First-principles data

r2SCAN+rVV10 run on amorphous Al2O3 with 7.2 OH per nm², reaction W(CO)6 → W(CO)5* + CO at a full inhibitor layer of (dimethylamino)trimethylsilane (bound by SiMe3(NMe2) + H* → SiC3H9* + C2H7N; 2.7 per nm²), less one molecule per cell,, 1.11 nm² cell (remark: one patch of a glass that a learned potential made; the slab has a lower form) finished: W–O distance between the reacting atoms in the transition state = 2.70 Å, W–C distance between the reacting atoms in the transition state = 2.69 Å
scalar-relativistic r2SCAN run on pair of neutral S and K atoms in vacuum, lowest-lying state found, unrestricted orbitals finished: number of unpaired electrons (nα − nβ) at r = 0.45 Å = 1, number of unpaired electrons (nα − nβ) at r = 0.5 Å = 1, number of unpaired electrons (nα − nβ) at r = 0.6 Å = 1, number of unpaired electrons (nα − nβ) at r = 0.7 Å = 3, number of unpaired electrons (nα − nβ) at r = 0.8 Å = 3, number of unpaired electrons (nα − nβ) at r = 0.9 Å = 1
r2SCAN run on a Si dangling bond (backed by two Si and one O) with added F near the interface of HfO2/nitrided SiO2 on Si(001), 0.4 Å into the Si from interface 4, the lower (001) face of Si against SiO2 (remark: one site in one model; shallow levels aren't counted; a lower structure may be missing) finished: defect charge stable across the Si bandgap = 0.00 e
rev-vdW-DF2 run on TaH3(cyclo[CCHCHCHCH])Cp adsorbed on Si-terminated TaSi2(10-12) finished: largest Ta-C bond length inside the adsorbate = 2.42 Å, length of the longest C-C bond within the adsorbed species = 1.53 Å, largest Ta-H bond length inside the adsorbate = 1.95 Å
r2SCAN run on interstitial O at the coincidence interface of B20 CoSi(001) with bcc Ta(110), one impurity atom per 1.15 nm², near-coincidence match of 6:15 surface cells, in-plane rotation 1°, misfit accommodated by straining the tantalum 2.7% and -3.2% (remark: this method missed its lab check; an idealized interface, with no sites tried inside the Ta; may not be fully relaxed; the host has moments that may be an artifact; the interface was relaxed in a higher electronic state; the conductor would break within itself first) finished: ΔW_sep per solute atom (Rice-Wang), solute on the Ta fracture surface, negative for embrittlement = -1.29 eV, change in the Griffith work of interfacial separation due to the solute (solute on the Ta fracture surface) = -0.18 J m⁻²
ωB97X-D3(BJ) run on gaseous N2F2, name: difluorodiazene finished: charge on each fluorine atom by Hirshfeld partitioning = -0.04 e, charge on each nitrogen atom by Hirshfeld partitioning = 0.04 e
ωB97M-V//ωB97X-D3(BJ) run on gaseous W(CO)4⁻, anion of: tetracarbonyltungsten finished: lowest-energy spin multiplicity = 2
PBE0-D3(BJ)//ωB97X-D3(BJ) run on gas-phase ion-pair formation e⁻ + P(OEt)3 → P(OEt)2⁺ + OEt⁻ + e⁻ (remark: not checked against measurements) finished: Eth (thermochemical, 0 K) = 8.56 eV